Relaxed structures from a DFT study of an ordered monolayer of the thiol C12H26S (R-SH → RS* + ½ H2, R = dodecyl) on bare Cu(110)

They can include metastable forms, forms that only their symmetry keeps from distorting, and reference structures, such as a clean host or a free molecule. Many lattices were held, and may come from another functional. Learned potentials proposed many of the starting structures, and made any amorphous part.

A slab (12 C, 12 Cu, 25 H and 1 S atoms), relaxed in rev-vdW-DF2 with the first 4 atoms held:
50
Lattice="-2.5175 3.5603 0 -2.5175 -3.5603 0 0 0 42" pbc="T T F"
Cu -1.259 -1.78 1
Cu -1.259 1.78 1
Cu -2.518 0 2.259
Cu 0 0 2.259
Cu -3.775 -1.779 3.541
Cu -1.264 -1.78 3.554
Cu -2.521 0.023 4.847
Cu -2.522 3.537 4.853
Cu -3.73 -1.777 6.095
Cu -1.314 -1.782 6.13
Cu -2.539 0.092 7.4
Cu -2.545 3.467 7.418
S -2.287 1.768 8.933
H -2.12 -1.775 9.607
C -3.684 1.64 10.141
H -3.659 0.597 10.501
H -1.151 0.095 10.916
C -1.018 -0.936 11.293
H -2.507 2.569 11.696
H -3.04 -1.195 12.023
C -2.009 -1.225 12.423
H -1.857 -2.261 12.784
H -2.075 0.776 13.251
C -1.884 -0.257 13.599
H -0.837 -0.261 13.96
H -3.862 -0.585 14.413
C -2.812 -0.588 14.766
H -2.615 -1.622 15.108
H -2.882 1.405 15.611
C -2.671 0.372 15.947
H -1.616 0.378 16.284
H -4.629 0.028 16.8
C -3.572 0.023 17.13
H -3.366 -1.015 17.454
H -1.114 -1.557 18.009
C -3.411 0.965 18.323
H -2.351 0.968 18.643
H -2.837 -2.955 19.199
C -4.292 0.592 19.514
H -4.082 -0.454 19.809
H -1.809 -1.008 20.44
C -1.596 -2.056 20.727
H -3.052 1.489 21.041
H -1.019 1.153 21.602
C -2.476 -2.451 21.913
H -4.801 0.051 22.169
H -2.475 -0.519 22.935
C -2.27 -1.581 23.151
H -1.23 -1.648 23.515
H -2.932 -1.891 23.975

A slab (12 C, 12 Cu, 25 H and 1 S atoms), relaxed in rev-vdW-DF2 with the first 4 atoms held:
50
Lattice="-2.5175 3.5603 0 -2.5175 -3.5603 0 0 0 42" pbc="T T F"
Cu -1.259 -1.78 1
Cu -1.259 1.78 1
Cu -2.518 0 2.259
Cu 0 0 2.259
Cu -3.775 -1.779 3.542
Cu -1.265 -1.78 3.555
Cu -2.522 0.026 4.849
Cu -2.524 3.538 4.852
Cu -3.731 -1.775 6.094
Cu -1.317 -1.779 6.129
Cu -2.537 0.099 7.402
Cu -2.545 3.468 7.415
S -2.266 1.776 8.934
H -2.097 -1.784 9.614
C -3.658 1.644 10.146
H -3.621 0.605 10.514
H -1.138 0.106 10.907
C -1.001 -0.922 11.291
H -2.491 2.591 11.698
H -3.025 -1.192 12.013
C -1.996 -1.211 12.418
H -1.838 -2.242 12.787
H -2.087 0.795 13.233
C -1.885 -0.234 13.588
H -0.841 -0.223 13.955
H -3.866 -0.574 14.391
C -2.818 -0.569 14.75
H -2.617 -1.602 15.093
H -2.908 1.423 15.596
C -2.691 0.39 15.932
H -1.639 0.404 16.277
H -4.653 0.031 16.77
C -3.599 0.035 17.108
H -3.386 -1.002 17.434
H -1.157 -1.545 17.983
C -3.453 0.978 18.301
H -2.395 0.986 18.63
H -2.885 -2.951 19.163
C -4.343 0.605 19.485
H -4.128 -0.437 19.79
H -1.877 -0.989 20.394
C -1.659 -2.032 20.692
H -3.116 1.523 21.009
H -1.083 1.176 21.567
C -2.54 -2.419 21.879
H -4.86 0.089 22.149
H -2.546 -0.474 22.873
C -2.338 -1.531 23.105
H -1.298 -1.59 23.47
H -3 -1.83 23.933

A slab (12 C, 12 Cu, 25 H and 1 S atoms), relaxed in rev-vdW-DF2 with the first 4 atoms held:
50
Lattice="-2.5175 3.5603 0 -2.5175 -3.5603 0 0 0 42" pbc="T T F"
Cu -1.259 -1.78 1
Cu -1.259 1.78 1
Cu -2.518 0 2.259
Cu 0 0 2.259
Cu -1.26 1.778 3.541
Cu -1.26 -1.778 3.554
Cu -5.032 -0.003 4.849
Cu -2.524 -0.004 4.85
Cu -1.26 -1.772 6.123
Cu -1.261 1.747 6.094
Cu -2.499 0.008 7.402
Cu -0.021 0.013 7.398
S -3.785 -0.55 9.146
H -3.563 1.74 9.941
C -3.804 0.78 10.422
H -2.323 -2.723 10.796
H -1.802 0.435 11.138
C -2.83 0.447 11.545
H -3.03 -0.576 11.914
H -2.692 2.453 12.361
C -2.926 1.43 12.713
H -3.973 1.466 13.071
H -0.962 1.042 13.548
C -2.017 1.062 13.885
H -2.247 0.028 14.207
H -4.409 -0.528 14.779
C -2.159 2.002 15.08
H -3.226 2.045 15.377
H -2.767 -1.971 16.02
C -1.324 1.584 16.29
H -1.563 0.534 16.547
H -3.774 -0.055 17.294
C -4.064 -1.099 17.521
H -2.631 2.494 17.747
H -2.226 -1.616 18.546
C -3.313 -1.587 18.758
H -1.088 0.926 18.967
H -3.258 0.308 19.808
C -3.567 -0.737 20.002
H -2.14 2.866 20.195
H -1.765 -1.292 21.068
C -2.856 -1.254 21.254
H -3.165 -2.301 21.439
H -2.797 0.625 22.32
C -3.134 -0.413 22.499
H -4.227 -0.35 22.656
H -1.374 -1.001 23.655
C -2.471 -0.956 23.766
H -2.822 -1.977 23.99
H -2.695 -0.324 24.64

A slab (24 C, 30 Cu, 50 H and 2 S atoms), relaxed in rev-vdW-DF2 with the first 10 atoms held:
106
Lattice="-7.5525 7.1206 0 -2.5175 -3.5603 0 0 0 42" pbc="T T F"
Cu -3.776 -1.78 1
Cu -1.259 -1.78 1
Cu -6.294 1.78 1
Cu -3.776 1.78 1
Cu -6.294 5.34 1
Cu -5.035 0 2.259
Cu -2.518 0 2.259
Cu 0 0 2.259
Cu -7.553 3.56 2.259
Cu -5.035 3.56 2.259
Cu -3.776 -1.776 3.548
Cu -6.292 1.767 3.547
Cu -1.262 -1.77 3.558
Cu -3.772 1.78 3.559
Cu -6.294 5.338 3.55
Cu -2.513 -3.538 4.842
Cu -5.04 3.53 4.846
Cu -7.554 3.558 4.818
Cu -5.03 0.011 4.856
Cu -2.512 -0.002 4.858
Cu -3.825 -1.768 6.123
Cu -6.346 1.735 6.07
Cu -8.749 5.378 6.099
Cu -3.727 1.791 6.154
Cu -6.291 5.329 6.175
Cu -7.54 3.53 7.303
Cu -2.458 -3.458 7.385
Cu -2.492 -0.097 7.425
Cu -5.03 0.129 7.444
Cu -5.065 3.469 7.425
S -2.525 -1.812 8.957
S -5.345 1.817 8.989
H -7.66 5.478 9.225
H -2.958 1.877 9.475
C -8.502 5.329 9.927
C -3.867 1.921 10.101
H -8.215 3.191 10.094
H -1.01 -0.894 10.565
H -3.911 2.926 10.555
H -3.816 -0.158 10.657
C -8.295 4.074 10.76
H -6.151 4.277 10.974
C -3.843 0.827 11.157
H -1.713 1.047 11.438
H -9.18 3.905 11.402
C -7.04 4.181 11.629
H -4.771 0.857 11.758
H -6.769 2.065 11.986
C -2.62 0.968 12.069
H -7.089 5.115 12.223
H -2.399 -1.143 12.491
H -2.68 1.922 12.627
C -6.858 2.996 12.577
H -4.728 3.231 12.89
C -2.457 -0.191 13.053
H -7.771 2.881 13.194
H -0.323 0.051 13.317
C -5.649 3.146 13.501
H -3.363 -0.271 13.684
C -1.227 -0.051 13.95
H -5.404 1.041 13.956
H -5.731 4.101 14.054
H -8.487 4.961 14.344
H -1.297 0.894 14.522
C -5.49 2 14.501
H -3.367 2.263 14.823
C -1.034 -1.218 14.918
H -6.414 1.915 15.107
H -8.98 2.633 15.221
C -4.289 2.167 15.431
H -1.946 -1.335 15.535
C -7.376 6.07 15.836
H -4.024 0.065 15.876
H -4.384 3.122 15.983
H -7.037 3.97 16.236
C -4.116 1.021 16.427
H -7.48 7.013 16.407
H -1.994 1.297 16.732
C -7.176 4.908 16.809
H -5.034 0.924 17.039
H -7.592 1.714 17.167
C -2.909 1.195 17.348
H -8.101 4.764 17.4
H -2.613 -0.904 17.788
C -5.995 5.104 17.759
H -3.004 2.149 17.9
H -5.606 3.007 18.129
C -2.717 0.05 18.342
H -8.666 2.47 18.346
H -0.602 0.368 18.632
C -5.77 3.932 18.714
H -3.63 -0.061 18.959
H -6.194 0.769 19.071
C -1.506 0.24 19.256
H -6.69 3.757 19.304
C -4.592 4.145 19.665
H -8.701 5.254 19.708
H -1.621 1.186 19.815
H -4.158 2.043 20.068
C -1.29 -0.91 20.238
H -7.277 1.51 20.247
C -4.352 2.977 20.621
H -2.157 -1.029 20.909
H -7.952 6.38 20.866
H -5.23 2.802 21.265
H -3.487 3.165 21.277

A slab (24 C, 30 Cu, 50 H and 2 S atoms), relaxed in rev-vdW-DF2 with the first 10 atoms held:
106
Lattice="-7.5525 7.1206 0 -2.5175 -3.5603 0 0 0 42" pbc="T T F"
Cu -3.776 -1.78 1
Cu -1.259 -1.78 1
Cu -6.294 1.78 1
Cu -3.776 1.78 1
Cu -6.294 5.34 1
Cu -5.035 0 2.259
Cu -2.518 0 2.259
Cu 0 0 2.259
Cu -7.553 3.56 2.259
Cu -5.035 3.56 2.259
Cu -3.774 1.784 3.55
Cu -6.297 5.331 3.548
Cu -3.78 -1.767 3.553
Cu -6.295 1.778 3.553
Cu -8.812 5.337 3.551
Cu -2.515 0.015 4.836
Cu -0.01 -0.004 4.82
Cu -7.564 3.527 4.85
Cu -5.034 3.569 4.839
Cu -5.024 0.014 4.865
Cu -3.762 -1.772 6.103
Cu -6.259 1.8 6.13
Cu -3.783 1.85 6.141
Cu -6.354 5.291 6.067
Cu -8.813 5.305 6.16
Cu -2.474 0.024 7.34
Cu -0.017 -0.024 7.316
Cu -5.025 -0.003 7.43
Cu -5.038 3.654 7.414
Cu -7.604 3.443 7.459
S -5.618 5.28 8.928
S -3.663 0.302 9.195
H -3.256 -2.086 9.397
H -5.881 1.968 9.783
C -3.301 -1.25 10.117
H -1.159 -0.986 10.21
C -6.851 1.77 10.262
H -4.029 3.203 10.436
H -4.164 -1.435 10.778
C -2.009 -1.118 10.909
H -7.118 2.645 10.88
C -6.787 0.498 11.095
H -9.189 3.887 11.191
H -2.05 -0.202 11.528
H -5.256 3.847 11.548
H -4.75 0.838 11.707
C -1.756 -2.325 11.813
H -7.186 5.116 12.092
C -5.721 0.616 12.188
H -2.649 -2.502 12.443
H -2.926 2.038 12.428
C -8.091 4.978 12.716
H -5.945 1.489 12.829
C -5.576 -0.628 13.068
H -7.738 2.882 13.125
H -8.205 5.919 13.29
H -3.471 -0.339 13.459
H -3.994 2.757 13.632
C -7.878 3.823 13.691
C -4.399 -0.519 14.037
H -5.776 4.204 14.045
H -1.54 0.919 14.308
H -8.8 3.675 14.286
C -6.696 4.03 14.637
H -4.532 0.381 14.669
C -4.202 -1.739 14.935
H -6.311 1.935 15.008
H -6.854 4.958 15.221
H -2.097 -1.399 15.304
H -2.607 1.636 15.518
C -6.474 2.86 15.593
C -3.018 -1.587 15.89
H -4.379 3.257 15.974
H -0.099 -0.132 16.194
H -7.398 2.683 16.175
H -3.167 -0.68 16.508
C -5.302 3.06 16.553
C -2.799 -2.789 16.808
H -4.896 0.962 16.874
H -5.475 3.973 17.157
H -8.268 4.749 17.216
H -1.21 0.566 17.374
C -5.077 1.869 17.483
C -9.191 4.526 17.785
H -2.989 2.265 17.896
H -6.006 1.668 18.048
H -8.733 2.432 18.089
H -1.833 -1.697 18.404
C -3.918 2.058 18.461
C -8.943 3.33 18.703
H -3.542 -0.047 18.757
H -4.101 2.959 19.079
H -6.874 3.79 19.117
H -7.35 6.658 19.266
C -3.699 0.855 19.378
C -7.793 3.554 19.684
H -1.579 1.182 19.793
H -4.623 0.666 19.953
H -7.3 1.455 20.033
C -2.523 1.021 20.34
H -8.009 4.453 20.292
C -7.531 2.367 20.61
H -2.395 0.13 20.976
H -2.672 1.889 21.004
H -8.412 2.145 21.234
H -6.681 2.561 21.283

A slab (24 C, 30 Cu, 50 H and 2 S atoms), relaxed in rev-vdW-DF2 with the first 10 atoms held:
106
Lattice="-7.5525 7.1206 0 -2.5175 -3.5603 0 0 0 42" pbc="T T F"
Cu -3.776 -1.78 1
Cu -1.259 -1.78 1
Cu -6.294 1.78 1
Cu -3.776 1.78 1
Cu -6.294 5.34 1
Cu -5.035 0 2.259
Cu -2.518 0 2.259
Cu 0 0 2.259
Cu -7.553 3.56 2.259
Cu -5.035 3.56 2.259
Cu -6.298 1.778 3.547
Cu -3.774 1.778 3.521
Cu -3.772 -1.781 3.552
Cu -8.808 5.34 3.562
Cu -6.298 5.353 3.559
Cu -5.024 0.002 4.84
Cu -2.508 0.005 4.836
Cu -5.051 3.556 4.813
Cu -10.061 3.562 4.884
Cu -7.562 3.573 4.854
Cu -3.765 1.807 6.003
Cu -3.754 -1.767 6.147
Cu -6.321 1.749 6.129
Cu -6.29 5.318 6.135
Cu -1.275 -1.723 6.163
Cu -5.05 3.491 7.33
Cu -2.518 0.064 7.406
Cu -7.556 3.576 7.369
Cu -5.076 -0.022 7.457
Cu -0.009 -0.01 7.472
S -3.819 1.414 8.776
S -8.731 3.666 9.294
H -6.136 4.796 9.331
H -7.106 1.967 9.833
C -8.202 2.024 9.959
H -3.664 -1.196 10.255
H -2.137 -0.379 10.609
C -3.857 0.938 10.572
C -3.21 -0.405 10.882
H -4.921 0.942 10.861
H -3.358 1.757 11.115
H -5.901 3.223 11.342
C -6.066 5.379 11.418
H -7.168 5.377 11.512
H -4.395 4.048 11.753
C -5.489 4.059 11.938
H -8.21 2.66 12.032
H -3.181 -2.89 12.187
C -3.381 -0.738 12.368
H -1.677 -2.058 12.582
H -4.462 -0.748 12.615
C -2.763 -2.068 12.799
H -2.947 0.078 12.98
H -5.532 1.651 13.329
C -5.739 3.805 13.424
H -6.83 3.795 13.619
H -4.033 2.506 13.703
C -5.121 2.496 13.916
H -5.335 4.649 14.016
H -7.832 6.174 14.184
C -2.993 -2.351 14.284
H -1.565 1.205 14.49
H -8.848 3.459 14.576
C -9.939 3.456 14.775
H -2.582 -1.514 14.884
H -5.116 0.08 15.284
C -5.337 2.23 15.405
H -6.424 2.216 15.62
H -3.622 0.939 15.669
C -4.71 0.92 15.88
H -4.926 3.072 15.994
H -7.446 4.611 16.197
C -7.663 6.766 16.263
H -1.202 -0.364 16.458
H -5.956 5.476 16.59
H -2.229 -3.063 16.847
C -7.048 5.465 16.779
H -2.185 2.052 17.229
C -4.93 0.64 17.367
H -3.21 -0.647 17.61
H -6.018 0.617 17.579
C -4.296 -0.672 17.83
H -4.525 1.479 17.965
H -7.055 3.076 18.212
C -7.299 5.228 18.269
H -8.391 5.211 18.455
H -5.583 3.96 18.626
C -6.678 3.937 18.799
H -6.91 6.087 18.848
H -1.739 0.452 19.155
C -4.5 -0.968 19.316
H -2.766 -2.238 19.519
H -3.067 2.554 19.538
C -3.846 -2.278 19.758
H -4.098 -0.131 19.919
H -6.623 1.536 20.236
C -6.948 3.694 20.284
H -8.041 3.645 20.451
H -5.19 2.475 20.708
C -6.287 2.419 20.806
H -6.591 4.565 20.867
C -1.507 0.981 21.245
H -1.049 0.016 21.519
H -2.575 0.933 21.515
H -3.561 -1.797 21.867
H -6.519 2.242 21.868

A slab (12 C, 18 Cu, 25 H and 1 S atoms), relaxed in rev-vdW-DF2 with the first 6 atoms held:
56
Lattice="-5.035 3.5603 0 -2.5175 -3.5603 0 0 0 42" pbc="T T F"
Cu -3.776 -1.78 1
Cu -1.259 -1.78 1
Cu -3.776 1.78 1
Cu -5.035 0 2.259
Cu -2.518 0 2.259
Cu 0 0 2.259
Cu -3.775 -1.78 3.554
Cu -6.294 1.777 3.551
Cu -3.778 1.785 3.562
Cu -5.027 0.005 4.844
Cu -2.521 0.006 4.832
Cu -0.007 -0.01 4.848
Cu -1.304 -1.816 6.084
Cu -3.731 1.827 6.126
Cu -3.778 -1.784 6.189
Cu -2.508 -0.021 7.32
Cu -4.988 0.107 7.413
Cu -5.057 3.494 7.443
S -5.157 1.782 8.963
H -5.297 -1.407 9.311
H -3.099 -0.259 9.883
C -3.607 1.84 9.972
C -3.267 0.524 10.654
H -3.769 2.645 10.71
H -3.68 -2.593 10.887
H -4.122 0.18 11.266
C -2.015 0.662 11.525
H -1.449 -1.422 11.553
C -1.649 -0.613 12.283
H -2.169 1.486 12.251
H -7.132 -0.064 12.605
H -2.517 -0.947 12.884
C -0.438 -0.434 13.199
H -4.845 1.056 13.199
H -0.654 0.363 13.938
C -5.064 1.852 13.938
H -5.514 -1.151 14.258
H -5.921 1.482 14.532
H -3.21 -0.027 14.855
C -3.853 2.038 14.853
C -3.442 0.766 15.593
H -4.075 2.835 15.591
H -3.898 -2.234 15.933
H -4.303 0.389 16.177
H -1.633 -1.119 16.532
C -2.242 0.957 16.521
H -4.989 -1.806 17.255
C -1.838 -0.315 17.267
H -7.323 0.234 17.558
H -2.692 -0.67 17.873
C -0.615 -0.135 18.167
H -5.009 1.339 18.181
H -3.341 -2.899 18.905
C -5.233 2.149 18.896
H -4.332 2.311 19.509
H -6.033 1.789 19.563

A slab (12 C, 18 Cu, 25 H and 1 S atoms), relaxed in rev-vdW-DF2 with the first 6 atoms held:
56
Lattice="-5.035 3.5603 0 -2.5175 -3.5603 0 0 0 42" pbc="T T F"
Cu -3.776 -1.78 1
Cu -1.259 -1.78 1
Cu -3.776 1.78 1
Cu -5.035 0 2.259
Cu -2.518 0 2.259
Cu 0 0 2.259
Cu -3.779 1.782 3.523
Cu -3.777 -1.779 3.565
Cu -6.29 1.778 3.564
Cu -5.043 -0.014 4.83
Cu -2.512 -0.004 4.839
Cu -2.521 -3.552 4.857
Cu -3.814 1.746 5.997
Cu -3.727 -1.781 6.159
Cu -1.29 -1.755 6.196
Cu -5.044 -0.047 7.358
Cu -2.52 0.126 7.441
Cu -5.038 3.505 7.45
S -3.553 1.957 8.735
H -3.268 -1.329 9.796
C -5.338 -1.22 10.407
H -5.385 -0.123 10.501
H -1.377 0.731 10.495
C -3.917 -1.727 10.601
H -3.506 1.898 11.15
H -1.271 -1.522 11.473
C -3.37 -1.311 11.97
H -3.359 -0.207 12.037
H -7.023 0.605 12.227
C -1.971 -1.849 12.269
H -4.065 -1.654 12.763
H -4.377 1.925 13.215
C -1.452 -1.399 13.635
H -1.426 -0.293 13.672
H -5.127 0.506 13.956
C -5.105 1.612 13.99
H -2.176 -1.709 14.416
H -5.008 -1.686 14.952
C -4.608 2.07 15.361
H -4.598 3.177 15.397
H -3.224 0.432 15.664
C -3.219 1.538 15.717
H -5.332 1.749 16.135
H -3.133 -1.716 16.709
C -5.258 -1.579 17.099
H -5.273 -0.474 17.154
H -1.321 0.37 17.381
C -3.861 -2.086 17.458
H -3.463 1.632 17.863
H -6.29 1.785 18.491
C -3.405 -1.666 18.856
H -3.439 -0.563 18.932
C -2.002 -2.165 19.203
H -6.987 0.295 19.164
H -4.128 -2.045 19.601
H -1.696 -1.85 20.212

A slab (12 C, 18 Cu, 25 H and 1 S atoms), relaxed in rev-vdW-DF2 with the first 6 atoms held:
56
Lattice="-5.035 3.5603 0 -2.5175 -3.5603 0 0 0 42" pbc="T T F"
Cu -3.776 -1.78 1
Cu -1.259 -1.78 1
Cu -3.776 1.78 1
Cu -5.035 0 2.259
Cu -2.518 0 2.259
Cu 0 0 2.259
Cu -6.293 1.78 3.542
Cu -3.774 -1.784 3.566
Cu -3.781 1.781 3.558
Cu -2.512 -3.551 4.847
Cu -5.035 -0.01 4.84
Cu -2.525 -0.001 4.84
Cu -3.817 -1.809 6.138
Cu -6.252 1.811 6.054
Cu -3.773 1.766 6.196
Cu -2.505 -3.511 7.421
Cu -2.559 -0.078 7.425
Cu -5.045 0.007 7.357
S -2.01 -1.786 8.842
H -4.214 -1.893 9.869
C -3.191 -1.837 10.279
H -0.458 -0.39 10.613
H -3.075 -0.87 10.799
H -5.759 0.66 11.102
C -2.884 -3.015 11.196
C -6.55 0.596 11.874
H -1.155 0.508 11.975
H -3.796 2.025 12.153
H -6.47 1.523 12.473
C -6.289 -0.615 12.769
H -4.13 -0.472 12.803
C -4.964 -0.547 13.528
H -4.6 2.842 13.498
H -2.281 0.882 13.869
H -4.93 0.387 14.122
H -2.563 -1.642 14.432
C -4.726 -1.741 14.452
C -3.381 -1.698 15.178
H -3.025 1.77 15.2
H -0.655 -0.267 15.504
H -3.315 -0.763 15.767
C -3.143 -2.895 16.099
H -6.023 0.83 16.135
H -1.461 0.589 16.822
C -6.856 0.739 16.862
H -4.138 2.167 17.18
H -1.798 -1.893 17.464
H -4.442 -0.323 17.716
C -6.595 -0.461 17.773
C -5.24 -0.399 18.48
H -4.884 3.031 18.529
H -2.479 1.018 18.83
H -5.182 0.534 19.069
C -4.962 -1.594 19.391
H -3.968 -1.519 19.86
H -3.192 1.899 20.199
